First-principles data

With harmonic transition-state theory on optB88-vdW//rev-vdW-DF2, we obtain for the reaction CH3CHC(O)CHCHCCH* → CH2CHC(O)CHCHCCH* + H* on Mo(110) (remark: the same calculation in rev-vdW-DF2 missed its lab check on barriers) a log10(k$_f$/s⁻¹) at 200 °C of 9.1, a log10(k$_f$/s⁻¹) at 300 °C of 9.7, a log10(k$_f$/s⁻¹) at 400 °C of 10.1 and a log₁₀(k_−1/s⁻¹), reverse step, per site with θ = 1 for each reacting adsorbate, T = 300 °C of 4.3. With harmonic transition-state theory on optB88-vdW//rev-vdW-DF2, we obtain for conversion of surface-bound cyclo[C(CH$_2$CH$_2$)CH(O)CHCHCHCH] to cyclo[C(CHCH$_2$)CH(O)CHCHCHCH] by O adatoms, with OH* as co-product, on Ru(10$\bar{1}$5) (remark: the same calculation in rev-vdW-DF2 missed its lab check on barriers; a lower path, on which other bonds change too, may exist) a log10 of the site-normalized forward rate constant in s⁻¹ at unit coverages, 200 °C of -3.9, a log10 of the site-normalized forward rate constant in s⁻¹ at unit coverages, 300 °C of -1.0, a log10 of the site-normalized forward rate constant in s⁻¹ at unit coverages, 400 °C of 1.1 and a log₁₀(k_−1/s⁻¹), reverse step, per site with θ = 1 for each reacting adsorbate, T = 300 °C of -3.5.